First-principles data

Formula  Symmetry  Method  Average electron effective mass [m_0]  experiment
chalcopyrite zinc germanium dinitride  -  r2SCAN  0.20  -
chalcopyrite zinc germanium diphosphide  -  r2SCAN  0.41  -
AgLi₃Br₄  Pm3̄m, No. 221  r2SCAN+rVV10  0.28  -
Sn₂SrSe₃  P3̄m1, No. 164  r2SCAN+rVV10  0.23  -
ZnYCsTe₃  Cmcm, No. 63  r2SCAN+rVV10  0.56  -
CaSb2Se2S2  R-3m  r2SCAN+rVV10  0.25  -
GaAgSeS  Pmm2, No. 25  r2SCAN  0.13  -
α-GeSe  Pnma  r2SCAN+D4  0.10  -
NbLiS₂  R3m, No. 160  r2SCAN+rVV10  0.66  -
TlSbO₃  Fd3̄m, No. 227  r2SCAN  0.27  -
TlSbS2  C2/c  r2SCAN  0.40  -
BeSrO₂  R3̄c, No. 167  r2SCAN  0.46  -
SnInSbO₆  P312, No. 149  r2SCAN  0.23  -
ZrCuAgS₃  Pmma, No. 51  r2SCAN  0.46  -
ordered TlI₀.₅Br₀.₅  Pmma, No. 51  r2SCAN+rVV10  0.46  -
InTe  P63/mmc  r2SCAN  0.26  InTe (tetragonal, I4/mcm): electron mass 0.09 m_e